Simulation summary

iron tantalum oxide (FeTaO₄) [#13], at 600 K
functional: r²SCAN+U
third- to second-order force ratio F3/F2 in percent at classical thermal displacements: 20
four-phonon percentage of the total scattering rate of heat-carrying phonons: 8
percentage contribution of tunneling to thermal conductivity: 15

magnesium cadmium telluride (MgCdTe₂) [#6], at 300 K
functional: r²SCAN+rVV10
phonon frequency at 50% of cumulative κ_lat (grain size 100 nm): 29 cm⁻¹
phonon frequency at 90% of cumulative κ_lat (grain size 100 nm): 69 cm⁻¹

titanium vanadium oxide (TiV₂O₆) [#8]
functional: r²SCAN+U and HSE06
C46: -13.4 GPa

indium aluminum antimonide (InAl₃Sb₄) [#215]
functional: r2SCAN meta-GGA
lattice dilation term of the bandgap temperature coefficient at 300 K: 0.01 meV/K
implicit (lattice dilation) part of the zero-point bandgap correction: 2 meV
band gap shift at 300 K due to zero-point and thermal lattice expansion: 3 meV

Th₂Re₂Si₂C [#12]
functional: HSE06 + SOC
undoped electrical conductivity over relaxation time at 300 K: 36 ×10¹⁸ per Ω m s
undoped electrical conductivity over relaxation time at 600 K: 40 ×10¹⁸ per Ω m s
undoped electrical conductivity over relaxation time at 900 K: 47 ×10¹⁸ per Ω m s

zirconium molybdenum oxide (ZrMo₂O₈) [#12], holes in the valence band
functional: PBEsol on HSE06 bands
remark: The mobility isn't shown to be converged with the carriers' mesh of wavevectors; At their thermal speed the carriers would travel less than 0.5 nm between collisions, so transport in bands, which the calculation assumes, doesn't hold
effective DOS at 300 K: 20 ×10¹⁹ per cm³
model-predicted Seebeck coefficient α at a doping level of 1e18 cm⁻³ and T = 300 K: 630 μV K⁻¹
modeled maximum power factor at 300 K: 3.7 μW/(cm K²)
ion-clamped dielectric constant: 4.00
εs: 18.8
high-energy cut-off of the phonon spectrum: 124 meV

SrPtSbO₆ [#149], at 300 K
functional: r2SCAN meta-GGA
remark: metallic, and in good metals electrons carry most of the heat; the lattice part leaves out scattering by electrons, so may be too high
a-axis lattice thermal conductivity of a single 100 nm grain: 4.7 W/(m·K)
b-axis κph within one 100 nm crystallite: 4.7 W/(m·K)
phonon thermal conductivity in the c direction inside one 100 nm grain: 2.1 W/(m·K)

Ge₄SeS₃ [#6], holes in the valence band
functional: HSE06 + SOC
maximum PF/τ at 300 K with a Seebeck coefficient of at least 100 μV/K in magnitude: 14 ×10¹⁰ W/(m K² s)

CrGeVO₆ [#102], at 600 K
functional: r²SCAN+U
lattice thermal conductivity along the a axis: 5.1 W/(m·K)
lattice thermal conductivity along the b axis: 5.1 W/(m·K)
κph ∥ c: 5.3 W/(m·K)

CdSiP₂ chalcopyrite
functional: r2SCAN meta-GGA
maximum polar LO phonon wavenumber: 503 cm⁻¹

Sr2V3O8 [C2/m]
functional: r²SCAN+U and HSE06
ion-clamped dielectric constant: 4.24
ionic dielectric constant: 17.2
real part of the refractive index: 2.06
birefringence: 0.366
below-bandgap Fresnel reflectance: 0.120
electronic contribution to the polarizability: 21.1 Å³ per formula unit

cesium lithium chloride (CsLiCl₂) [#15]
functional: r²SCAN+rVV10
percentage change in lattice constant a for a volume change of 1%: 0.28
Δb/b (%) per 1% ΔV/V: 0.51
relative change in cell parameter c (%) for a relative volume change of 1%: 0.22